Simulation summary

Task: estimate the transition-state theory on rev-vdW-DF2//r2SCAN+rVV10 result for the reaction O-H* + Ru(EtCp)2 → O-Ru(EtCp)* + EtCpH (Ru(EtCp)2 = bis(ethylcyclopentadienyl)ruthenium) on amorphous HfO2 with 6.7 OH per 100 Å² of surface (in-plane cell area 1.19 nm², pressure of the gas 10 Pa) (remark: this method missed its lab check on sticking probabilities; crowded by its periodic images; one patch of a glass that a learned potential made).
Answer: kB T² d ln k/dT for the reaction from the adsorbed state at 250 °C 1.93 eV and log10[k(250 °C)/s⁻¹] for the adsorbed precursor state reacting -6.7

Task: estimate the harmonic transition-state theory on optB88-vdW//rev-vdW-DF2 result for the reaction CCHCHCC* → CHCHC* + C2* on Mo(321) (remark: the same calculation in rev-vdW-DF2 missed its lab check on barriers).
Answer: lg(k_fwd/s⁻¹) at 200 °C 2.6, lg(k_fwd/s⁻¹) at 300 °C 4.5, lg(k_fwd/s⁻¹) at 400 °C 5.8 and log₁₀(k_−1/s⁻¹), reverse step, per site with θ = 1 for each reacting adsorbate, T = 300 °C 1.4

Q: What does r2SCAN+rVV10 give for a slab model of the cubic ZrO2 (111) surface (Fm-3m, free-standing, 5 cation layers) (H2O coverage of 2 per 45 Å² on each side) (remark: not checked against measurements; the film left that phase as it relaxed, and what it became depends on the search; sensitive to the arrangement of H)?
A: The interplanar spacing of cation planes 1 and 2, indexed from the surface with the higher vacuum energy level is 3.103 Å, the interplanar spacing of cation planes 2 and 3, indexed from the surface with the higher vacuum energy level is 3.033 Å, the interplanar spacing of cation planes 3 and 4, indexed from the surface with the higher vacuum energy level is 3.016 Å and the interplanar spacing of cation planes 4 and 5, indexed from the surface with the higher vacuum energy level is 3.034 Å.

Task: estimate the r2SCAN on HSE06 geometries result for Re replacing Ga in InGaZnO4 in P2/m, monoclinic (Ga and Zn ordered in rows, charge +3, spin 1/2, about Cs symmetry, nucleus: In with 6 O at 2.14 to 2.38 Å, 3.74 Å from the atom with the most spin) (remark: the isotropic part lacks core polarization).
Answer: indium-115 isotropic HFC constant 40.1 MHz and anisotropic ¹¹⁵In hyperfine interaction constant b (A∥ = a + 2b) 4.35 MHz

Q: What does rev-vdW-DF2 give for substitutional Ga at the Co site 0.7 Å below the Si-terminated CoSi2(111) surface (optimized geometry has Ga off its nominal site) (remark: this method missed its lab check on pure metals; the thin clean slab is slightly more stable with its upper planes slid)?
A: The formation energy of substitutional Ga on the Co site relative to GaH3(g) − 3/2 H2(g) and ferromagnetic Co(s) is -0.50 eV and the E_segr from a like site at 3.8 Å depth to this site (negative if exothermic) is -1.31 eV.

Task: estimate the scalar-relativistic Hartree-Fock result for a pair of neutral Ca and Pt atoms in vacuum (most stable electronic state found, E = 0 for the dissociated atoms) (remark: not checked against measurements).
Answer: V(r = 0.7 Å) 680.5 eV, V(r = 0.8 Å) 399.2 eV and V(r = 0.9 Å) 240.6 eV

Task: estimate the a collision-limit estimate on ωB97M(2)//PBE0-D3(BJ) result for the gas-phase reaction MoOCl3 → MoCl3 + O (remark: not checked against measurements).
Answer: maximum possible log10 k∞ at 200 °C, k∞ in s⁻¹ -50.7, maximum possible log10 k∞ at 300 °C, k∞ in s⁻¹ -38.9 and maximum possible log10 k∞ at 400 °C, k∞ in s⁻¹ -30.7

Q: What does r2SCAN+rVV10 give for Co cluster with 4 atoms on Pt(111) (lowest-energy 3D or upright configuration)?
A: The shortest Co-Co distance in the cluster is 2.30 Å, the d_min to surface Pt is 2.47 Å, the total Bader charge of the cluster is 1.36 e, the sum of the Hirshfeld spin moments of the cluster atoms is 8.9 μ_B and the cluster adhesion energy referenced to the unrelaxed gas-phase cluster in its supported shape (positive means bound) is 9.44 eV.

Q: What does PBEsol ΔSCF on r2SCAN+rVV10 geometries give for a C atom (in a molecule with no bond to the surface; bonded to H, 2 C and Ru; one of 10 alike) of intact adsorbed RuCp2 on a-SiO2 functionalized with OH at 4.1 groups/nm² (surface concentration Γ = 0.69 nm⁻²) (remark: its lab check passed, but had no case like this; one small patch, and a learned potential made the glass; the surface is metastable, as it has a lower form)?
A: The EB(C 1s) (adsorbate-free surface E_vac = 0, calibrated to one experimental line) is 290.38 eV.

Task: estimate the HSE06 (partly with r2SCAN force constants) + T-matrix and Boltzmann transport result for Zr replacing Al in zinc blende AlP in F-43m, cubic (q = +1, defect density 1×10²⁰ cm⁻³, without phonon-carrier scattering) (remark: the same calculation in r2SCAN missed its lab check on dopants that give free carriers; the defect's scattering is probably a little low; from a small supercell, whose images affect the defect strongly).
Answer: average defect scattering rate of 1 THz phonons from the force-constant difference alone 0.25 ns⁻¹, average defect scattering rate of 1.5 THz phonons from the force-constant difference alone 1.4 ns⁻¹, average defect scattering rate of 2 THz phonons from the force-constant difference alone 5.6 ns⁻¹, average defect scattering rate of 3 THz phonons from the force-constant difference alone 74 ns⁻¹, average defect scattering rate of 4 THz phonons from the force-constant difference alone 99 ns⁻¹ and average defect scattering rate of 6 THz phonons from the force-constant difference alone 48 ns⁻¹

Q: What does DFT-r2SCAN give for diffusion of interstitial C in CuAu-I ordered In0.5Ga0.5As in P-4m2, tetragonal (an ordered alloy, path: the lowest for long-range travel within one plane, charge +2) (remark: a rival form or path lies close; not checked against measurements)?
A: The lowest eigenvalue of the saddle-point elastic dipole tensor relative to the orientation-averaged ground state (positive for lattice expansion) is -5.0 eV, the intermediate principal value of the saddle-point elastic dipole tensor relative to the orientation-averaged ground state (positive = expansive) is 3.8 eV and the highest principal value of the activation elastic dipole tensor (saddle point minus orientation-averaged ground state, positive for expansion) is 5.9 eV.

Q: What does r2SCAN+rVV10 give for a parallel bilayer of WSe2 in AbA BcB stacking (under a vertical pressure of 1 GPa, sites lettered from the bottom, anions in capitals) (remark: not checked against measurements)?
A: The distance from the top atomic plane of the lower layer to the bottom atomic plane of the upper layer is 3.153 Å, the electrostatic potential of the top vacuum region relative to the bottom one is -61.7 mV, the interlayer shear phonon frequency with the layers treated as rigid is 16.4 cm⁻¹, the interlayer breathing mode frequency in the rigid-layer approximation is 29.5 cm⁻¹, the VB1–VB2 splitting at K is 71 meV and the difference in mean electrostatic potential at the atomic sites (upper layer minus lower) is -59.8 mV.